DFT results

We ran r2SCAN on HSE06 geometries on interstitial Pt in α-quartz SiO2 in P3221 (charge -1, spin 1/2, about C1 symmetry, nucleus: O with 2 Si at 1.61 to 1.72 Å, 2.84 Å from the atom with the most spin) (remark: this charge is never the stable one; in a test radical the isotropic part was over 25% off the all-electron value) and found that its isotropic ¹⁷O hyperfine coupling a is -19.1 MHz and its axial ¹⁷O hyperfine coupling b (A∥ = a + 2b) is -7.34 MHz.

We ran PBEsol on HSE06 geometries on Y on Hf's site in monoclinic HfO2 in P21/c (charge 0, spin 1/2, about C1 symmetry, nucleus: O with 2 Hf at 1.99 to 2.10 Å and 1 Y at 2.16 Å, 2.9 Å from the atom with the most spin) (remark: a lower, rearranged state exists) and found that its isotropic ¹⁷O hyperfine coupling a is -4.11 MHz, its axial ¹⁷O hyperfine coupling b (A∥ = a + 2b) is -7.84 MHz, its quadrupole coupling eQVzz/h of ¹⁷O is -1.03 MHz and its net spin on the atom (in its Voronoi cell) is 0.051 electrons.

When a vacancy of Al in α-Al2O3 in R-3c (charge +3, spin 2, about C1 symmetry, nucleus: O with 3 Al at 1.88 to 1.96 Å, with the most spin, mean of 3 alike) is calculated with DD-PBE0 on HSE06 geometries (remark: a lower, rearranged state exists; the state is in doubt; the ground state is unsure), the isotropic ¹⁷O hyperfine coupling a is -15.1 MHz, the axial ¹⁷O hyperfine coupling b (A∥ = a + 2b) is -31.7 MHz, the quadrupole coupling eQVzz/h of ¹⁷O is -13.7 MHz and the net spin on the atom (in its Voronoi cell) is 0.834 electrons.

When a Hf-for-In substitution paired with a vacant Zn site in InGaZnO4 in P2/m (Ga and Zn ordered in rows, charge 0, spin 1/2, on the In site with 6 O at a mean 2.19 Å, about C1 symmetry, nucleus: O with 2 Ga at 1.86 to 2.18 Å and 2 Zn at 2.01 to 2.02 Å, 2.53 Å from the atom with the most spin) is calculated with PBEsol on HSE06 geometries (remark: this charge is never the stable one), the isotropic ¹⁷O hyperfine coupling a is -4.01 MHz, the axial ¹⁷O hyperfine coupling b (A∥ = a + 2b) is -15.5 MHz, the quadrupole coupling eQVzz/h of ¹⁷O is -2.64 MHz and the net spin on the atom (in its Voronoi cell) is 0.093 electrons.

When an As-for-Si substitution paired with O at an interstitial site in 4H-SiC in P63mc (4H polytype, charge 0, spin 1/2, on the quasi-cubic site of Si, about C1 symmetry, nucleus: O with 1 C at 1.38 Å and 2 Si at 1.63 to 2.06 Å, part of the defect, 1.63 Å from the atom with the most spin) is calculated with r2SCAN on HSE06 geometries (remark: this charge is never the stable one; probably depends on the cell's size; in a test radical the isotropic part was over 25% off the all-electron value), the isotropic ¹⁷O hyperfine coupling a is -39.9 MHz and the axial ¹⁷O hyperfine coupling b (A∥ = a + 2b) is -0.41 MHz.

We ran PBEsol on HSE06 geometries on a N-for-O substitution in rock-salt MgO (charge +1, spin 1, about D3d symmetry, nucleus: O with 6 Mg at 2.08 to 2.11 Å, 2.98 Å from the atom with the most spin, mean of 6 alike) and found that its isotropic ¹⁷O hyperfine coupling a is 0.39 MHz, its axial ¹⁷O hyperfine coupling b (A∥ = a + 2b) is -1.77 MHz, its quadrupole coupling eQVzz/h of ¹⁷O is 0.25 MHz and its net spin on the atom (in its Voronoi cell) is 0.018 electrons.

When Fe on Zr's site in monoclinic ZrO2 in P21/c (charge +1, spin 5/2, about C1 symmetry, nucleus: O with 1 Fe at 1.80 Å and 2 Zr at 2.17 to 2.21 Å, 1.8 Å from the atom with the most spin) is calculated with r2SCAN on HSE06 geometries (remark: in a test radical the isotropic part was over 25% off the all-electron value), the isotropic ¹⁷O hyperfine coupling a is -7.81 MHz and the axial ¹⁷O hyperfine coupling b (A∥ = a + 2b) is -4.30 MHz.

We ran r2SCAN on HSE06 geometries on a Cu-for-Hf substitution in ordered Hf0.5Zr0.5O2 in Pc (polar orthorhombic phase, Hf and Zr in alternate (001) planes, charge -1, spin 1, about C1 symmetry, nucleus: O with 1 Cu at 2.01 Å, 1 Hf at 2.04 Å and 1 Zr at 2.16 Å, 2.01 Å from the atom with the most spin, mean of 2 alike) (remark: in a test radical the isotropic part was over 25% off the all-electron value) and found that its isotropic ¹⁷O hyperfine coupling a is -29.5 MHz and its axial ¹⁷O hyperfine coupling b (A∥ = a + 2b) is -13.1 MHz.

When Zn on In's site in bixbyite In2O3 in Ia-3 (charge +1, spin 1, on the In site with 6 O at a mean 2.19 Å, about C2 symmetry, nucleus: O with 4 In at 2.14 to 2.29 Å, 2.66 Å from the atom with the most spin, mean of 2 alike) is calculated with r2SCAN on HSE06 geometries (remark: a lower, rearranged state exists; in a test radical the isotropic part was over 25% off the all-electron value), the isotropic ¹⁷O hyperfine coupling a is -9.72 MHz and the axial ¹⁷O hyperfine coupling b (A∥ = a + 2b) is -11.1 MHz.

We ran PBEsol on HSE06 geometries on a Cu-for-Zn substitution paired with a vacant Zn site in wurtzite ZnO in P63mc (charge -1, spin 1, about Cs symmetry, nucleus: O with 1 Cu at 1.82 Å and 2 Zn at 1.94 Å, 1.82 Å from the atom with the most spin) and found that its isotropic ¹⁷O hyperfine coupling a is -9.01 MHz, its axial ¹⁷O hyperfine coupling b (A∥ = a + 2b) is -18.9 MHz, its quadrupole coupling eQVzz/h of ¹⁷O is -2.64 MHz and its net spin on the atom (in its Voronoi cell) is 0.331 electrons.

When Mg on Ti's site in anatase TiO2 in I41/amd (charge -1, spin 1/2, about C2v symmetry, nucleus: O with 3 Ti at 1.93 to 1.99 Å, 2.71 Å from the atom with the most spin, mean of 4 alike) is calculated with HSE06 (remark: this charge is never the stable one), the isotropic ¹⁷O hyperfine coupling a is -9.14 MHz, the axial ¹⁷O hyperfine coupling b (A∥ = a + 2b) is -6.38 MHz, the quadrupole coupling eQVzz/h of ¹⁷O is -1.20 MHz, the field-gradient asymmetry η is 0.72, the net spin on the atom (in its Voronoi cell) is 0.036 electrons and the net s spin on the atom (in its PAW sphere) is 0.001 electrons.

We ran r2SCAN on HSE06 geometries on a N-for-O substitution in argutite (GeO2) (charge 0, spin 1/2, about C2v symmetry, nucleus: O with 3 Ge at 1.87 to 1.91 Å, 2.69 Å from the atom with the most spin, mean of 4 alike) (remark: in a test radical the isotropic part was over 25% off the all-electron value) and found that its isotropic ¹⁷O hyperfine coupling a is -1.94 MHz and its axial ¹⁷O hyperfine coupling b (A∥ = a + 2b) is -2.80 MHz.